MnFe₆B₂ (space group Immm); r2SCAN; ρ 7.32 g/cm^3; energy relative to competing phases 148 meV atom⁻¹; cohesive energy (E_coh) 4.88 eV per atom; N(EF) 0.51 per eV per atom
Ti₂Ta₃W₂N₈ (space group P-6m2); r2SCAN; ρ 12.23 g/cm^3; cohesive energy (E_coh) 6.93 eV per atom; N(EF) 0.167 per eV per atom
hexagonal Bi₂Ge₂Te₅ (space group P-3m1); rev-vdW-DF2; ρ 7.09 g/cm^3; energy relative to competing phases 8 meV atom⁻¹ [experimental value: density 7.17 g/cm³ (trigonal, 293 K, calculated from lattice parameters)]
LiCuAl₂Te₄ (space group I-4); r2SCAN+rVV10; ρ 4.69 g/cm^3; energy relative to competing phases 10 meV atom⁻¹; cohesive energy (E_coh) 3.51 eV per atom
HfSi2N4 (space group P-3m1); r2SCAN+rVV10; ρ 6.33 g/cm^3; energy relative to competing phases 207 meV atom⁻¹; cohesive energy (E_coh) 6.41 eV per atom
KBa5BiZn3Ge5O21 (space group P21); r2SCAN; ρ 5.09 g/cm^3; energy relative to competing phases 39 meV atom⁻¹; cohesive energy (E_coh) 4.86 eV per atom
(COS)(PF5)7 (space group P3m1); r2SCAN+rVV10; ρ 2.59 g/cm^3; energy relative to competing phases 16 meV atom⁻¹; cohesive energy (E_coh) 4.21 eV per atom
tin(II) telluride (space group Pnma); r2SCAN; ρ 6.07 g/cm^3; energy relative to competing phases 10 meV atom⁻¹; cohesive energy (E_coh) 3.02 eV per atom [experimental value: SnTe (Fm-3m): density 6.45 g/cm³ (298 K), cohesive energy 568 kJ/mol (heats of formation)]